Calculations on ordered Sc0.5Ga0.5N [P4/mmm] with DFT-PBEsol (remark: without LO-TO splitting) yield a highest-frequency Γ mode without LO–TO splitting of 554 cm⁻¹.
With PET-OMAD-S (machine-learned potential), we obtain for ordered GaSn0.75Si0.25 [I-42m] (remark: without LO-TO splitting) a highest-frequency Γ mode without LO–TO splitting of 273 cm⁻¹.
With SevenNet-l3i5 (machine-learned potential), we obtain for ordered Ga0.5Al0.5Sb [R3m] (-1.5% uniaxial strain along [0001]) (remark: without LO-TO splitting) a highest-frequency Γ mode without LO–TO splitting of 268 cm⁻¹.
Calculations on MnLi [Pm-3m] (on the lattice of MnV) with DFT (r2SCAN) (remark: without LO-TO splitting) yield a highest-frequency Γ mode without LO–TO splitting of 502 cm⁻¹.